monoclinic SnHf2GeO8 (#3) | r2SCAN | SnGe3O8–SnHf3O8 mixing energy (P2 endmembers as reference): 17.67 meV atom⁻¹